DFT results

* ZrCo2P2 [P-3m1]: PBEsol+DMFT computed band-gap energy 0.00 eV